Simulation summary

compound & symmetry & case & method & result \\
\hline
SrO & P6$_{3}$/mmc, #194 & (10$\bar{1}$0) slab & DFT (r2SCAN) & surface energy γ 0.80 J/m² \\
TiVMoN$_{3}$ & P2$_{1}$/m, #11 & - & DFT (r2SCAN) & V/N 9.3 Å^3/atom \\